Simulation summary

Bi$_7$O$_5$F$_{11}$ (space group C2), (100)-oriented surface, F termination above BiF; DFT (r2SCAN); surface energy 0.39 J/m²
Sn$_2$ZnNa$_6$ (space group C2/m), (001)-oriented surface, Na termination above Na and Sn; DFT (r2SCAN); surface energy 0.27 J/m²